First-principles data

crystal, system, functional, remark, isotropic ¹⁷O hyperfine coupling [MHz], principal ¹⁷O hyperfine value (smallest in size) [MHz], principal ¹⁷O hyperfine value (middle in size) [MHz], principal ¹⁷O hyperfine value (largest in size) [MHz]
amorphous Ga-Zn oxide (Ga:Zn = 5:1), "O atom (neighbours Ga at 1.82 Å (which has 4 O), Ga at 1.97 Å (6 O), Ga at 2.01 Å (4 O); 2.64 Å from the defect) at an O vacancy (charge +1; the missing O was bonded to 3 Ga; nearest metals Ga at 1.9 Å, Ga at 2.1 Å, Ga at 2.2 Å, Zn at 2.9 Å and Ga at 3.0 Å)", r2SCAN meta-GGA, not checked against measurements; a learned potential made the glass; it may ionize in a larger cell; this form is never the stable one in HSE06, -90.0, -81.0, -81.0, -107